DFT results

HSE run on MgCdHgS3 [P3m1], Al substituting for Cd (site 1 of 2), 1 in 8 finished: calculated max. energy gap near EF = 1.103 eV, calculated HOMO-LUMO gap = 0.000 eV